Simulation summary

We ran r2SCAN+rVV10 on NH3 adsorbed on bare GaAs(110) (coverage 0.74 per nm², intact) and found that its minimum N-Ga distance between adsorbate N and surface Ga is 2.10 Å and its largest Δr(N–H) upon adsorption is 0.010 Å.
When pyridine adsorbed on bare β-Ga2O3(010) (intact molecule, surface coverage 0.73 nm^-2) is calculated with r2SCAN+rVV10 (remark: the surface is metastable, as it has a lower form), the minimum N-Ga distance between adsorbate N and surface Ga is 2.02 Å and the largest Δr(C–N) upon adsorption is 0.018 Å.
When NH3 adsorbed at the bare (110) facet of GaSb (intact molecule, surface coverage 0.63 nm^-2) is calculated with r2SCAN+rVV10, the minimum N-Ga distance between adsorbate N and surface Ga is 2.12 Å and the largest Δr(N–H) upon adsorption is 0.008 Å.